Calculated properties

isolated neutral Sr–Ir atom pair, lowest state found, referenced to the free atoms by scalar-relativistic PBE0 (remark: not checked against measurements) => interaction energy (0.35 Å apart) 9901.2 eV, interaction energy (0.4 Å apart) 6814.1 eV, interaction energy (0.45 Å apart) 4792.1 eV, interaction energy (0.5 Å apart) 3394.2 eV, interaction energy (0.6 Å apart) 1802.4 eV, interaction energy (0.7 Å apart) 1037.2 eV